[HISS + one-dimensional multiphonon theory with HSE06 coupling] wurtzite GaN [P6_3mc], substitutional Co impurity at the Ga site (CoGa), total magnetic moment 5 μB for q = +1 and 4 μB for q = 0 (remark: such values missed their lab check badly, and real capture can be far faster): direct multiphonon hole capture cross-section at 300 K, charge state 0 = 2.3e-18 cm²
[r2SCAN + one-dimensional multiphonon theory with HSE06 coupling] monoclinic HfO2 [P21/c], Sc on Hf's site next to interstitial H, net spin 1 μB at charge -1 and 0 μB at charge -2 (remark: one charge is never the lowest (negative U); the pair isn't bound at some charges; one vibration describes it poorly; the host also self-traps holes; other routes probably dominate; such values missed their lab check badly, and real capture can be far faster): direct multiphonon hole capture cross-section at 300 K, charge state -2 = 5.9e-16 cm²
[HSE06 + one-dimensional multiphonon theory] 4H-SiC, C monovacancy (VC), k configuration on the C sublattice, M(q = -1) = 1 μ_B, M(q = -2) = 0 μ_B (remark: one charge is never the lowest (negative U); this level is far from its measurements; depends on where the coupling is taken; such values missed their lab check badly, and real capture can be far faster): electron-capture cross section of the -1 charge state at 300 K, direct multiphonon process = 3.7e-19 cm², electron-capture cross section of the -1 charge state at 150 K, direct multiphonon process = 7.2e-20 cm², electron-capture cross section of the -1 charge state at 450 K, direct multiphonon process = 7.3e-19 cm², electron capture coefficient Cn at 300 K by direct multiphonon capture, initial charge state -1 = 7.3e-12 cm³/s, thermal activation energy of σn near 300 K, electron capture at q = -1 = 0.05 eV
[HISS + one-dimensional multiphonon theory with HSE06 coupling] diamond cubic Si [Fd-3m], pair made of an interstitial Cl atom and a substitutional Sb impurity (Cl_i–Sb_Si), total magnetic moment 0 μB for q = +2 and 1 μB for q = +1 (remark: one charge is never the lowest (negative U); the pair isn't bound at some charges; such values missed their lab check badly, and real capture can be far faster): direct multiphonon hole capture cross-section at 300 K, charge state +1 = 1.1e-19 cm²